Simulation summary

TASK on r2SCAN+rVV10 geometries gives (001)-oriented polar orthorhombic Hf0.5Zr0.5O2 (space group Pca2_1) between short-circuited titanium-terminated TiN(111) electrodes (film 8 cation planes thick, ordered alloy, rock-salt TiN strained in-plane to the film, abrupt one-domain model, polarization measured against cubic fluorite, Ru-for-metal substitution in the electrode's first plane at the top interface, polarization toward the top interface) (remark: not checked against measurements; the reference film became distorted at an interface) a shift of the top interface's electron barrier from the unmodified interface's of 2.57 eV.

RPBE on r2SCAN+rVV10 geometries gives a short-circuited W(110)/Hf0.5Zr0.5O2(001)/W(110) capacitor with a polar Pca2_1 film (thickness 8 cation planes, ordered alloy, bcc W electrodes strained onto the film, abrupt single-domain, P with respect to cubic fluorite, top interface with its first electrode layer replaced by Mo, P directed away from the top) (remark: not checked against measurements) a shift of the top interface's electron barrier from the unmodified interface's of 0.07 eV.

LDA on r2SCAN+rVV10 geometries gives a wurtzite Al0.67Sc0.33N(0001) capacitor with short-circuited Mo(110) electrodes (8 cation planes thick, ordered alloy with zigzag chains of the rarer cation, bcc Mo strained to fit the film, single domain, with Ti in place of the metal of the electrode's first plane at its top interface, polarized toward the top interface) (remark: not checked against measurements; an interface reacted) a shift of the top interface's electron barrier from the unmodified interface's of -0.51 eV.